Calculated properties

PBEsol predicts that 87R-SiC (R3m, No. 160) (biaxially strained by +0.8% in the (0001) plane) has a theoretical energy band gap of 1.86 eV. In the lab, unstrained SiC (phase not stated) shows a band gap of 2.3 eV (298 K, one of two polymorphs).